We ran LDA on a neutral tellurium vacancy (V_Te) (site 2 of 8) in monoclinic CdHgZn6Te8 [Cm] (32-atom cell, μi = μi(pure element)) (remark: doubtful: it includes the strain energy of another functional's geometry) and found that its E_f is 3.26 eV. When a neutral tellurium vacancy (Vac_Te) (next to 1 Pt and 2 V) in a sheet of PtV2Te6 (27-atom cell, μi = μi(pure element)) is calculated with PBEsol, the E_f is 1.42 eV. When a neutral interstitial carbon atom (C_i) in trigonal Zr10Si7 [P-31m] (silicon-rich, 34 atoms/cell) is calculated with LDA (remark: doubtful: it includes the strain energy of another functional's geometry), the E_f is -0.96 eV. When a neutral aluminum vacancy (V_Al) in orthorhombic Pt3AgCu2Al2 [Pmmm] (32-atom cell, μi = μi(pure element)) is calculated with MACE-MPA-0 (machine-learned potential), the E_f is 2.16 eV. When a neutral P-on-As antisite in Zr2NiAsP [P63/mmc] (30-atom cell, from the pure elements) is calculated with HSE06 (remark: doubtful: it includes the strain energy of another functional's geometry), the E_f is -0.55 eV. When a neutral aluminum vacancy (V_Al) in orthorhombic SnAl2O4 [Ama2] (42-atom cell, μi = μi(pure element)) is calculated with PBEsol, the E_f is 8.67 eV. When a neutral tungsten vacancy (V_W) (next to 3 S and 3 Te) in orthorhombic W2STe3 [Pmn21] (24-atom cell, μi = μi(pure element)) is calculated with rVV10, the E_f is 2.82 eV. When neutral niobium on the cobalt site (Nb_Co) in tetragonal NbCoAl5 [P4/mmm] (28-atom cell, μi = μi(pure element)) is calculated with rVV10, the E_f is 3.41 eV. We ran vdW-DF3-opt1 on a neutral selenium vacancy (V_Se) in orthorhombic WSSe [Pmma] (24-atom cell, μi = μi(pure element)) (remark: doubtful: it includes the strain energy of another functional's geometry) and found that its E_f is 3.06 eV. We ran N12 on a neutral zinc vacancy (V_Zn) (site 2 of 2) in rhombohedral CdZnO2 [R3m] (32-atom cell, μi = μi(pure element)) (remark: doubtful: it includes the strain energy of another functional's geometry) and found that its E_f is 5.36 eV. We ran SG4 on a neutral interstitial hydrogen atom (H_i) in rhombohedral Al4Hf2ZrC6 [R-3m] (52-atom cell, μi = μi(pure element)) (remark: doubtful: it includes the strain energy of another functional's geometry) and found that its E_f is -0.21 eV. When a neutral Cu vacancy in NiCuSn2 [Pmma] (32-atom cell, from the pure elements) is calculated with r2SCAN, the E_f is 0.61 eV. When a neutral oxygen self-interstitial (O_i) in tetragonal YBiO2F2 [P-4m2] (24-atom cell, μi = μi(pure element)) is calculated with LDA (remark: doubtful: it includes the strain energy of another functional's geometry), the E_f is 0.52 eV. When a neutral Ti vacancy (site 2 of 2) in Ti4BiN2S [P-6m2] (32-atom cell, from the pure elements) is calculated with PET-OMat-S (machine-learned potential), the E_f is 1.54 eV. When a neutral oxygen vacancy (V_O) (next to 1 Mg and 2 Si) in a sheet of MgSnSi2O6 (30-atom cell, μi = μi(pure element)) is calculated with LDA (remark: doubtful: it includes the strain energy of another functional's geometry), the E_f is 6.61 eV. When a neutral Ni-on-Cu antisite (site 2 of 2) in Sc4NiCu3 [P4/mmm] (32-atom cell, from the pure elements) is calculated with r2SCAN, the E_f is -0.38 eV. When neutral silver on the palladium site (Ag_Pd) in rhombohedral LaPdAg2In4 [R-3m] (32-atom cell, μi = μi(pure element)) is calculated with r2SCAN, the E_f is 1.06 eV. When a neutral oxygen vacancy (V_O) (5-fold site) in tetragonal Ca6RuO8 [I4/mmm] (30-atom cell, μi = μi(pure element)) is calculated with MACE-MPA-0 (machine-learned potential), the E_f is 4.85 eV. When neutral antimony on the tellurium site (Sb_Te) (4-fold site) in a sheet of Sb2Te5 (antimony-rich, 35 atoms/cell) is calculated with PET-OMat-S (machine-learned potential), the E_f is 0.27 eV. When a neutral interstitial copper atom (Cu_i) in trigonal Ba3NiSb2O9 [P-3m1] (30-atom cell, μi = μi(pure element)) is calculated with r2SCAN, the E_f is 3.46 eV. When a neutral S vacancy (site 3 of 4) in Bi5S7 [C2/m] (36-atom cell, S-rich) is calculated with PBEsol, the E_f is 1.23 eV. We ran r2SCAN-L on neutral sulfur on the platinum site (S_Pt) in trigonal HfTiPtS6 [P3m1] (36-atom cell, μi = μi(pure element)) (remark: doubtful: it includes the strain energy of another functional's geometry) and found that its E_f is 2.68 eV. We ran r2SCAN on a neutral In interstitial in Sc6InS4 [P21/m] (44-atom cell, from the pure elements) and found that its E_f is 3.47 eV. We ran HSE06 on a neutral Sr vacancy (site 1 of 2) in Sr2RuGa [R3m] (28-atom cell, from the pure elements) (remark: doubtful: it includes the strain energy of another functional's geometry) and found that its E_f is 2.07 eV.